Q: What does r²SCAN+rVV10 give for the reaction Al(dmae)3* → Al(dmae)3(g) (dmae = 2-dimethylaminoethoxide) at the added Al atom (originally bonded to 5 F) on α-AlF3(01-12) with one added AlF3 unit (1.92 nm² cell) (remark: not checked against measurements)?
A: The desorption energy of the etch product is 5.18 eV.

Task: estimate the r²SCAN with semicore states result for an O atom (bonded to 3 In at 2.10 to 2.17 Å) in In2O3 in the amorphous phase (pristine structure from quench run 7) (remark: such values missed their lab check; a learned potential made the glass).
Answer: quadrupole coupling C_Q of ¹⁷O 1.89 MHz

Task: estimate the rev-vdW-DF2 result for the band of the Si-O stretch of OH bonded to Si (the lower in wavenumber of 2 such; one mode per cell) at the reacting site before the step O-SiHCl2* + H2O → O-SiHCl(OH)* + HCl (earlier: SiHCl3 binds at O-H and loses Cl as HCl) on amorphous SiO2 with 4.1 OH per nm² (1.5 nm² cell) (remark: one small patch, and a learned potential made the glass).
Answer: mean length of the stretching bonds 1.639 Å

Q: What does r2SCAN give for an O atom (bonded to 2 Ga and 1 Zn; 3.17 Å from the defect) at an O vacancy holding one H (charge -1; as H on metal; the missing O was bonded to 2 Ga and 1 Zn; nearest metals Zn at 1.7 Å, Ga at 1.7 Å, Ga at 2.1 Å, Zn at 3.4 Å and Ga at 3.5 Å) in a-Ga-Zn-O (cation ratio Ga:Zn = 1:1) (remark: not checked against measurements; a learned potential made the glass; metals trap two of the electrons; without the cell's charged background, about 0.2 eV higher per unit of positive charge; with the core hole its sign may differ)?
A: The initial-state O 1s binding-energy shift (relative to its element's mean in the defect-free film) is 0.21 eV and the initial-state O 1s binding-energy shift (relative to the same atom without the defect) is -0.34 eV.